formula	space group	method	result
orthorhombic GeAsSe	#52	r2SCAN+rVV10	calculated bandgap energy 1.81 eV
rhombohedral Ba2ZnB2O6	#166	r2SCAN meta-GGA	enthalpy of formation -2.72 eV/atom